Compound & Space group & Theory & Remark & ΔE vs. P63/mmc order [meV atom⁻¹] \\
\hline
CoCu & P3m1 & MACE-MPA-0 (machine-learned potential) & - & -79.64 \\
LiNbO2 & P3m1 & DFT-r2SCAN & doubtful: it includes the strain energy of another functional's geometry & 290.4 \\